Computed values

## C3Hf2Ti (P-3m1), +0.75% biaxial strain in the (0001) plane
PBE results
lattice parameter a: 3.250 Å
lattice parameter c: 7.832 Å
ρ: 10.22 g/cm³
average distance from each atom to its closest neighbor: 2.274 Å
shortest bond length from Ti to its first coordination sphere: 2.239 Å
maximum distance from Ti to its first-shell neighbors: 2.239 Å

## Tb2Co2In (P4/mbm)
PBE results
lattice parameter a: 7.118 Å
lattice parameter c: 3.963 Å